r2SCAN molecular dynamics gives the recoil ejection of W from the surface of (110)-oriented tungsten with 4.7 × 10¹⁴ hydrogen atoms/cm² added to its bare surface (W given 11.54 eV along the outward surface normal, 10 W-W and 2 W-H bonds to the rest of the surface, Δz = 1.11 Å below the highest atom, 0.85 nm² cell, 0 K, single run) a rise in potential energy 16.19 fs into the simulation of 1.30 eV, a rise in potential energy 31.59 fs into the simulation of 2.86 eV, a rise in potential energy 49.19 fs into the simulation of 4.51 eV, a rise in potential energy 68.99 fs into the simulation of 6.27 eV, a rise in potential energy 93.19 fs into the simulation of 7.89 eV and a rise in potential energy 123.84 fs into the simulation of 9.10 eV.